First-principles data

1. Na₂BiSbTe₄ in P2/m, neutral antimony-on-bismuth antisite defect, 32-atom cell, from the pure elements: DFT-PBEsol formation energy 0.33 eV
2. NiAgCu2 in I4/mmm, neutral H interstitial, 32-atom cell, from the pure elements: rev-vdW-DF2 (remark: doubtful: it includes the strain energy of another functional's geometry) formation energy 0.31 eV
3. LaZnPS in R-3m, neutral P vacancy, 32-atom cell, from the pure elements: DFT-r2SCAN formation energy 2.88 eV
4. Nb₂Mo₄IrAl in Pm, neutral interstitial carbon atom, 32-atom cell, from the pure elements: SevenNet-0 (machine-learned potential) formation energy 1.12 eV
5. CaScPt₂Ga₂ in P3̄m1, neutral platinum-on-gallium antisite defect, 36-atom cell, from the pure elements: DFT-HSE06 (remark: doubtful: it includes the strain energy of another functional's geometry) formation energy 0.42 eV
6. Ga₇AlAs₇Sb in R3m, neutral antimony-on-gallium antisite defect (site 3 of 7), 48-atom cell, from the pure elements: DFT (LDA) (remark: doubtful: it includes the strain energy of another functional's geometry) formation energy 2.19 eV
7. Zr3Nb2MoN6 in P-6m2, neutral N vacancy (site 2 of 3), 48-atom cell, from the pure elements: DFT-HSE06 (remark: doubtful: it includes the strain energy of another functional's geometry) formation energy 3.10 eV
8. Hf₃Zr₃C₄N₂ in P3̄m1, neutral hafnium vacancy (next to 6 C), 36-atom cell, from the pure elements: DFT-r2SCAN formation energy 8.13 eV
9. ZrAsS in C2/m, neutral S vacancy, 30-atom cell, from the pure elements: rMS-RPBEl (remark: doubtful: it includes the strain energy of another functional's geometry) formation energy 2.68 eV
10. CsPd₂F₅ in C2/m, neutral native fluorine interstitial, 32-atom cell, from the pure elements: WC (remark: doubtful: it includes the strain energy of another functional's geometry) formation energy -1.35 eV
11. CaLaInSn in F4̄3m, neutral native tin interstitial, 32-atom cell, from the pure elements: r²SCAN+SOC (remark: doubtful) formation energy 0.99 eV
12. HfS2 in Fd-3m, neutral S vacancy, 24-atom cell, S-rich: vdW-DF (remark: doubtful: it includes the strain energy of another functional's geometry) formation energy 4.22 eV
13. WMoGe₄ in Cmmm, neutral germanium vacancy (next to 5 Ge, 3 Mo and 2 W), 36-atom cell, from the pure elements: PET-OMat-S (machine-learned potential) formation energy 1.38 eV
14. Ca₂YAu₃ in Cmmm, neutral yttrium-on-calcium antisite defect, 24-atom cell, from the pure elements: vdW-DF2 (remark: doubtful: it includes the strain energy of another functional's geometry) formation energy 0.07 eV
15. GaAl₅N₄P₂ in Cm, neutral aluminum vacancy (site 3 of 5), 24-atom cell, from the pure elements: DFT-PBEsol formation energy 4.35 eV
16. Fe4Co5Ni7 in P2/m, neutral Fe vacancy (site 3 of 4), 32-atom cell, from the pure elements: MACE-MPA-0 (machine-learned potential) formation energy 1.93 eV